Calculated properties

rev-vdW-DF2 gives lithium aluminate in P4mm, no. 99 (at the lattice parameters of LiGaO₂) (remark: doubtful) a hole effective mass (harmonic mean over directions) of 1.144 mₑ.

PET-OMAD-S (machine-learned potential) predicts that Cs₂RbGaF₆ in Fm-3m, no. 225 has an average volume per atom of 19 A^3/atom.

r²SCAN gives Si₂GeSn in P3m1, no. 156 (uniaxial [0001] strain of +1.5%) a DOS within ~0.2 eV of EF of 0.074 states/eV per atom, a strain energy of 2.513 meV per atom and a longitudinal stress in uniaxial tension (+) or compression (−) of 2.244 GPa.

r²SCAN gives In2ScAlN4 in Cm (-1% uniaxial strain along [100]) a hole effective mass (harmonic mean over directions) of 1.284 mₑ, a strain energy of 0.826 meV per atom and a longitudinal stress in uniaxial tension (+) or compression (−) of -1.788 GPa.

GGA-PBEsol gives PdCoSi2 in Pmn21 a calculated band-gap energy of 0.0 eV.

WC predicts that B1 magnesium telluride (biaxial ε∥ = +1.5%, (001) plane) has a strain energy of 3.723 meV per atom and a mean in-plane stress σ∥ (positive = tensile) of 1.520 GPa.

GFN1-xTB (tight binding) predicts that Si₂CGe in P-6m2, no. 187 (under 2 GPa) (remark: doubtful: it relaxed to a cell whose proportions differ from the given one's by over 8%) has a calculated band-gap energy of 0.0 eV.

PBE+D3(BJ) predicts that hexagonal Laves phase CaMg₂ has a DOS within ~0.4 eV of EF of 0.601 states/eV per atom.

rev-vdW-DF2 gives PbSnPF in Amm2 an a of 3.813 Å, a length of lattice vector b of 3.783 Å, a unit-cell parameter c of 12.88 Å, a ρ of 6.716 g/cc and a mean nearest-neighbor separation of 2.636 Å.

PET-OMat-S (machine-learned potential) gives Pb₃HfSn₂S₉ in Cmmm, no. 65 an average volume per atom of 26 A^3/atom.

CHGNet 0.3.0 (machine-learned potential) gives MnFeTe₂ in P-3m1, no. 164 (uniaxial [0001] strain of +1%) an average volume per atom of 20 A^3/atom.

GGA-PBEsol predicts that Pb2HfSnO6 in Pmm2 has a hole effective mass (harmonic mean over directions) of 0.622 mₑ.